DFT results

We ran G₀W₀@r2SCAN on AsGe2Ta5 (space group No. 140) (start: r²SCAN) and found that its G0W0 electron lifetime at 2 eV is 8.1 fs, its electron inelastic mean free path λ at 2 eV in the G0W0 approximation is 2.0 nm, its hot-hole lifetime at 2 eV (G0W0) is 13.6 fs, its hole IMFP at 2 eV (G0W0) is 3.1 nm and its electron inelastic mean free path λ at 5 eV in the G0W0 approximation is 0.5 nm.

When MoSc2 (space group No. 12) (start: r²SCAN) is calculated with G₀W₀@r2SCAN, the G0W0 electron lifetime at 2 eV is 3.5 fs, the electron inelastic mean free path λ at 2 eV in the G0W0 approximation is 0.7 nm, the hot-hole lifetime at 2 eV (G0W0) is 3.0 fs, the hole IMFP at 2 eV (G0W0) is 0.7 nm and the electron inelastic mean free path λ at 5 eV in the G0W0 approximation is 0.2 nm.

We ran G₀W₀@r2SCAN on Ga4Ni3Rh (space group No. 123) and found that its G0W0 electron lifetime at 2 eV is 11.0 fs, its electron inelastic mean free path λ at 2 eV in the G0W0 approximation is 7.9 nm, its electron inelastic mean free path λ at 5 eV in the G0W0 approximation is 3.1 nm, its hot-hole lifetime at 2 eV (G0W0) is 5.0 fs and its hole IMFP at 2 eV (G0W0) is 0.8 nm.

We ran G₀W₀@r2SCAN on Cu2P3Sc2 (space group No. 166) and found that its G0W0 electron lifetime at 2 eV is 15.5 fs, its electron inelastic mean free path λ at 2 eV in the G0W0 approximation is 5.3 nm, its electron inelastic mean free path λ at 5 eV in the G0W0 approximation is 1.5 nm, its hot-hole lifetime at 2 eV (G0W0) is 5.5 fs and its hole IMFP at 2 eV (G0W0) is 1.5 nm.

When Pd3Ag (space group Cmmm) (start: r²SCAN) is calculated with G₀W₀@r2SCAN, the G0W0 electron lifetime at 2 eV is 8.5 fs, the electron inelastic mean free path λ at 2 eV in the G0W0 approximation is 10.9 nm, the hot-hole lifetime at 2 eV (G0W0) is 1.7 fs, the hole IMFP at 2 eV (G0W0) is 0.5 nm, the electron inelastic mean free path λ at 5 eV in the G0W0 approximation is 3.1 nm and the ratio of majority-spin to minority-spin electron inelastic mean free paths at 2 eV (G0W0) is 1.5.

We ran G₀W₀@r2SCAN on Ge2W (space group No. 62) and found that its G0W0 electron lifetime at 2 eV is 14.9 fs, its electron inelastic mean free path λ at 2 eV in the G0W0 approximation is 4.7 nm, its electron inelastic mean free path λ at 5 eV in the G0W0 approximation is 1.3 nm, its hot-hole lifetime at 2 eV (G0W0) is 16.3 fs and its hole IMFP at 2 eV (G0W0) is 4.2 nm.

We ran G₀W₀@r2SCAN on Be2Co (space group No. 63) and found that its G0W0 electron lifetime at 2 eV is 6.9 fs, its electron inelastic mean free path λ at 2 eV in the G0W0 approximation is 4.2 nm, its electron inelastic mean free path λ at 5 eV in the G0W0 approximation is 1.4 nm, its hot-hole lifetime at 2 eV (G0W0) is 2.5 fs and its hole IMFP at 2 eV (G0W0) is 0.5 nm.

When AlMgPd (space group No. 74) is calculated with G₀W₀@r2SCAN, the G0W0 electron lifetime at 2 eV is 10.9 fs, the electron inelastic mean free path λ at 2 eV in the G0W0 approximation is 6.6 nm, the electron inelastic mean free path λ at 5 eV in the G0W0 approximation is 2.6 nm, the hot-hole lifetime at 2 eV (G0W0) is 11.2 fs and the hole IMFP at 2 eV (G0W0) is 4.5 nm.

We ran G₀W₀@r2SCAN on CN3Zr4 (space group No. 166) and found that its G0W0 electron lifetime at 2 eV is 6.7 fs, its electron inelastic mean free path λ at 2 eV in the G0W0 approximation is 5.5 nm, its electron inelastic mean free path λ at 5 eV in the G0W0 approximation is 0.9 nm, its hot-hole lifetime at 2 eV (G0W0) is 12.6 fs and its hole IMFP at 2 eV (G0W0) is 6.3 nm.

When Hf5NSi3 (space group No. 193) is calculated with G₀W₀@r2SCAN, the G0W0 electron lifetime at 2 eV is 9.0 fs, the electron inelastic mean free path λ at 2 eV in the G0W0 approximation is 3.6 nm, the electron inelastic mean free path λ at 5 eV in the G0W0 approximation is 0.6 nm, the hot-hole lifetime at 2 eV (G0W0) is 7.4 fs and the hole IMFP at 2 eV (G0W0) is 1.4 nm.

We ran G₀W₀@r2SCAN on Ni2SiZn3 (space group No. 227) and found that its G0W0 electron lifetime at 2 eV is 14.4 fs, its electron inelastic mean free path λ at 2 eV in the G0W0 approximation is 9.8 nm, its electron inelastic mean free path λ at 5 eV in the G0W0 approximation is 2.5 nm, its hot-hole lifetime at 2 eV (G0W0) is 8.0 fs and its hole IMFP at 2 eV (G0W0) is 0.63 nm.

When Al2Pd5Y (space group No. 139) is calculated with G₀W₀@r2SCAN, the G0W0 electron lifetime at 2 eV is 14.0 fs, the electron inelastic mean free path λ at 2 eV in the G0W0 approximation is 5.5 nm, the electron inelastic mean free path λ at 5 eV in the G0W0 approximation is 1.4 nm, the hot-hole lifetime at 2 eV (G0W0) is 14.7 fs and the hole IMFP at 2 eV (G0W0) is 3.4 nm.